According to HSE06 (partly with r2SCAN force constants) + T-matrix and Boltzmann transport, Li incorporated on the C sublattice in 4H-silicon carbide (polytype 4H, site C(k), defect charge +3, Li off-site after relaxation, similar to interstitial + adjacent vacancy, free-carrier scattering excluded, 1E20 defects/cm3) (remark: the same calculation in r2SCAN missed its lab check on dopants that give free carriers; the defect's scattering is probably a little low; from a small supercell, whose images affect the defect strongly) has a lattice thermal conductivity at 300 K (perpendicular to c) of 180 W/(m K) and a lattice thermal conductivity at 300 K (along c) of 164 W/(m K).